First-principles data

According to DFT-r2SCAN, the F-Si pair (F(O)–Si(Y)) in cubic Y2O3 (minimum-energy configuration at every charge state) (remark: not checked against measurements) has a V_rel (q = 0) of -2.3 Å3, a lower bound over defect orientations of the formation energy change per unit tensile biaxial strain in the (001) plane, defect charge 0 of 2 meV/%, a max. slope of formation energy vs. (001) biaxial tensile strain across orientational variants of the defect, charge 0 of 44 meV/%, a dE_f/dε for uniaxial stress ∥ [110] (ε > 0 in tension, q = 0, min. over orientations) of -61 meV/% and a maximum ∂E_form/∂ε over orientations, uniaxial tension along [110] with lateral relaxation, charge state 0 of 96 meV/%.
According to DFT-r2SCAN, one O atom captured by the N monovacancy in Ta5N6 (P6_3/mcm, No. 193) (O coordinated by 5 Ta and 1 N) (remark: the real crystal is probably full of vacancies, unlike this ideal one; rough, from a coarse k-mesh) has a V_rel of 1.2 Å3.
According to DFT-HSE06, N on Ge's site next to Si on Ge's site in diamond-cubic Ge (Fd-3m) (in its lowest form at each charge) has a relaxation volume (charge state -1, electron reservoir at the VBM) of -24.8 Å3, a relaxation volume of the defect with charge -1, electron chemical potential at the CBM of -33.0 Å3, a minimum dE_f/dε over defect orientations for biaxial tensile strain in the (001) plane, q = -1, E_F at the VBM of 128 meV/%, a maximum dE_f/dε over defect orientations for biaxial tensile strain in the (001) plane, q = -1, E_F at the VBM of 154 meV/%, a strain derivative of the defect formation energy for uniaxial stress along [110] (tensile strain positive), charge state -1, E_F at the VBM, minimum over defect orientations of -9 meV/% and an upper limit over orientations of the formation energy vs. tensile strain slope, uniaxial stress along [110], charge -1, Fermi energy at the valence band edge of 143 meV/%.
According to DD-r2SCAN, Hf on a lattice site (Hf(C)) in cubic diamond (C) (minimum-energy configuration at every charge state) has a V_rel (q = 0) of 15.8 Å3, a strain derivative of the formation energy in charge state 0 under tensile biaxial strain in the (001) plane of -826 meV/%, a dE_f/dε for uniaxial stress ∥ [110] (ε > 0 in tension, q = 0, min. over orientations) of -533 meV/% and a maximum ∂E_form/∂ε over orientations, uniaxial tension along [110] with lateral relaxation, charge state 0 of -285 meV/%.